{"formula": "Pt7VO16", "sg": "C2/m", "xc": "r2SCAN+U", "calculated band gap [eV]": 0.83}
{"formula": "CuGe2O5", "sg": "Pmc2_1", "xc": "HSE06 hybrid DFT", "calculated band gap [eV]": 4.19}